Computed values

tetragonal ZnBeSe2 (P-4m2, No. 115) was studied in r2SCAN+D3(BJ) (remark: doubtful: it includes the strain energy of another functional's geometry), where its energy per atom referenced to the Pmn21 structure equals 6.36 meV atom⁻¹.